Simulation summary

| compound | case | functional | remark | result |
|---|---|---|---|---|
| bare Co(0001) | surface Co atom (bonded to 9 Co, and to O of the adsorbate; 0.2 Å above the adsorbate-free surface's top heavy atom; one of 6 alike) beside reacted MeSO3H (split into CH3O2S (on Co) and OH (on Co)), coverage 1.19 per nm² | r2SCAN ΔSCF on r2SCAN+rVV10 geometries | its lab check passed, but had no case like this; other products may be lower; about the mean of a spin-split line | Co 2p3/2 binding energy shift relative to the substrate peak -0.14 eV; initial-state Co 2p3/2 chemical shift referenced to the substrate signal -0.14 eV; core-hole screening contribution to the Co 2p3/2 BE shift relative to the substrate signal 0.00 eV |
| adsorbate-free CoSi2(111) cut to expose an intact Si-Co-Si sandwich layer | surface Co atom (bonded to 4 Si, and to N of the adsorbate; 0.7 Å above the adsorbate-free surface's top heavy atom) beside reacted N2O (split into N2 (on Co) and O (on Si)), coverage 0.91 per nm² | PBEsol ΔSCF on r2SCAN+rVV10 geometries | its lab check passed, but had no case like this; other products may be lower | Co 2p3/2 binding energy shift relative to the substrate peak -0.32 eV |